When La₄Ag₃Zn (space group #123) is calculated with PET-OMAD-S (machine-learned potential), the lowest zone-center optical phonon frequency (negative if imaginary) is 35.49 cm^-1.
We ran r²SCAN on PdPtIn₂ (space group #225) (lattice fixed to that of PdNiIn₂) and found that its lowest zone-center optical phonon frequency (negative if imaginary) is 106.4 cm^-1.